Cu2ZnGeTe4 (space group I-4), Al substituting for Ge, 1 in 5 | DFT-PBEsol | calculated gap between filled and empty levels 0.000 eV
trigonal Hf3SnSSe7 (space group P3m1), neutral Sn-on-Hf antisite defect (Sn_Hf) (site 3 of 3), periodic cell with 36 atoms | rVV10 | calculated gap between filled and empty levels 0.000 eV
antiperovskite Ca3SnO (space group Pm-3m), substitutional As on the Sn site (As_Sn), substituted fraction x = 1/8 | DFT-PBEsol | calculated gap between filled and empty levels 0.000 eV
cubic intermetallic NbIrCuAl (space group F-43m) | DFT-PBEsol | calculated gap between filled and empty levels 0.000 eV
rhombohedral BiFeO3 (space group R3c), P substituting for Fe, 1 in 6 | DFT-HSE06 | calculated gap between filled and empty levels 2.049 eV | net spin moment of the cell 3 μB | largest spin moment on one atom 4.072 μB
rhombohedral In6GaP3As4 (space group R3m), substitutional Ge on the In site (Ge_In) (site 3 of 6), dopant: Ge, 16.7% | DFT (LDA) | calculated gap between filled and empty levels 0.000 eV
Cu2HgSnTe4 (space group I-42m), Cl substituting for Te, 1 in 16 | DFT-r2SCAN | calculated gap between filled and empty levels 0.000 eV
triclinic Zr2TiPdNi3As4 (space group P1), neutral H interstitial defect (H_i), periodic cell with 33 atoms | DFT-HSE06 | calculated gap between filled and empty levels 0.000 eV
rhombohedral Pb2Cd2SnS5 (lead cadmium tin sulfide) (space group R-3m), substitutional N on the S site (N_S) (next to 3 Cd and 3 Pb), substituted fraction x = 1/20 | DFT-PBEsol | calculated gap between filled and empty levels 0.000 eV
triclinic Sb6S2Se4Te3 (space group P1), neutral Sb-on-Se antisite defect (Sb_Se) (site 1 of 4), periodic cell with 30 atoms | r²SCAN+rVV10 | calculated gap between filled and empty levels 0.000 eV
orthorhombic SrSnO3 (space group Pnma), substitutional Bi on the Sn site (Bi_Sn), substituted fraction x = 1/8 | DD-r²SCANH | calculated gap between filled and empty levels 1.428 eV | net spin moment of the cell 1 μB | largest spin moment on one atom 0.181 μB
trigonal MgCd3Hg2Te6 (magnesium cadmium mercury telluride) (space group P3m1), neutral Te vacancy defect (v_Te) (next to 4 Hg), periodic cell with 36 atoms | DFT (LDA) | calculated gap between filled and empty levels 0.120 eV
CaBiS2Br (space group C2/m), As substituting for S (4-fold site), 1 in 12 | DFT-HSE06 | calculated gap between filled and empty levels 1.382 eV | net spin moment of the cell 1 μB | largest spin moment on one atom 0.550 μB
rhombohedral CaNi4O8 (calcium nickel oxide) (space group R-3m) | DFT-r2SCAN | calculated gap between filled and empty levels 0.118 eV
Cs2IrF2Br4 (space group C2/m) | HISS | calculated gap between filled and empty levels 2.664 eV | largest spin moment on one atom 0.638 μB
Ga6AlAs5Sb2 (space group R3m) | DFT-PBEsol | calculated gap between filled and empty levels 0.000 eV